rutile stannic oxide (P4₂/mnm, tetragonal), Mn_Sn, charge +1, spin 2, about C2v symmetry, nucleus: Mn with 6 O at 1.85 to 2.05 Å, part of the defect and with the most spin by DD-PBE0 on HSE06 geometries (remark: transition-metal guests' couplings missed their lab check; the orbital term is left out, and may be large) -> isotropic ⁵⁵Mn HFC a_iso -101 MHz, axial hyperfine constant b(⁵⁵Mn) (A∥ = A_iso + 2b) 4.15 MHz
zircon-type hafnium orthosilicate, Mn_Hf, charge 0, spin 3/2, about C2v symmetry, nucleus: Mn with 6 O at 1.91 to 2.11 Å, part of the defect and with the most spin by HSE06 hybrid DFT (remark: transition-metal guests' couplings missed their lab check; the orbital term is left out, and may be large) -> isotropic ⁵⁵Mn HFC a_iso -141 MHz, axial hyperfine constant b(⁵⁵Mn) (A∥ = A_iso + 2b) 5.79 MHz